The (11-20) face of MgAgCl3 [R-3] (6.5 Å film) was studied in PBEsol, where its theoretical smallest direct gap equals 3.112 eV. Al2MoO6 [P4_2/mnm] was studied in HSE06, where its theoretical smallest direct gap equals 2.324 eV. Within HSE06@PBE, the (11-20) surface of MgZnSSe [R3m] (8.0 Å film) is found to have a theoretical smallest direct gap of 3.538 eV. The (001) surface of SrAgBi [P4/nmm] (7.5 Å film) was studied in r2SCAN (remark: doubtful: the gap is so narrow that the bands may be crossed or inverted), where its theoretical smallest direct gap equals 0.052 eV.